Simulation summary

When ordered Cs0.5Li0.5Br [P4/nmm, no. 129] is calculated with r²SCAN+rVV10, the rate of change of the band gap with pressure is 187 meV/GPa, the calculated ∂Eg/∂(ln V) is -3.38 eV, the calculated dE_g^dir/d ln V is -3.51 eV and the K is 18.0 GPa.
We ran r²SCAN+U on MnTi2O5 [Cmcm, no. 63] and found that its rate of change of the band gap with pressure is -18.8 meV/GPa, its calculated ∂Eg/∂(ln V) is 3.35 eV, its calculated dE_g^dir/d ln V is 3.33 eV, its d ln M/d ln V is 0.08 and its K is 178 GPa.